a PtAg(010) slab (Pmmn, orthorhombic) (11.8 Å film) was studied in HSE06, where its calculated band gap equals 0.00 eV.
a Ga3Al2N3P2(11-20) slab (R3m, rhombohedral) (6.8 Å film) was studied in r2SCAN+SOC, where its calculated band gap equals 1.34 eV.
Sc substituting for Mg in MgNbOsGa (F-43m) (1 in 8) was studied in HSE06, where its calculated widest gap near the Fermi level equals 0.699 eV and its calculated gap between filled and empty levels equals 0.000 eV.
Within HSE06, Ag-site Pt (PtAg) (next to 10 Ag and 2 Ni) in NiAg8 (I4/mmm, tetragonal) (1 in 24) is found to have a substitution energy of -0.20 eV.
Within r2SCAN+rVV10, a neutral vacant Mn site (VMn) in Ta2Mn3Ge (R-3m, rhombohedral) (24-atom cell, from the pure elements) is found to have a defect formation energy of 2.55 eV.
Within AM05, a neutral H interstitial (H_i) in Y2ScN3 (Cmc21, orthorhombic) (36-atom cell, from the pure elements) (remark: doubtful: it includes the strain energy of another functional's geometry) is found to have a defect formation energy of 0.79 eV.
a Hf2WTiO8(100) slab (Imm2, orthorhombic) (10.0 Å film) was studied in MS1, where its work function equals 4.37 eV.
Within PET-OMat-S (machine-learned potential), V4Cr5 (I4/mmm, tetragonal) is found to have a lowest optical phonon at the zone centre (negative if imaginary) of 164.3 cm⁻¹.
Within SevenNet-l3i5 (machine-learned potential), Y3LuW4N12 (C2) is found to have an energy of formation of -1.05 eV per atom.
a Ti2RuNi2Al5(101) slab (P4/mmm, tetragonal) (8.6 Å film) was studied in PBEsol, where its work function equals 3.97 eV.
Within PBEsol, ordered Al0.375Ga0.625As0.875Sb0.125 (Pm, monoclinic) (remark: doubtful: the gap is so narrow that the bands may be inverted) is found to have a mean electron mass of 0.04 electron masses.
a CaGa4(100) slab (I4/mmm, tetragonal) (6.5 Å film) was studied in PET-MAD-S 1.6 (machine-learned potential), where its surface energy equals 0.78 J/m².